Calculated properties

Formula & Theory & Result \\
\hline
MgCl$_2$(0001)/SnSe(100) (Pnma) junction & r2SCAN+rVV10 with HSE06 band edges & band offset VBM(MgCl$_2$) − VBM(SnSe) -4.34 eV; band offset CBM(MgCl$_2$) − CBM(SnSe) 1.67 eV \\
Fm-3m NaCl(110) on Fddd BaAu2P4(001) & r2SCAN+rVV10 & shortest interatomic distance across the interface 2.94 Å \\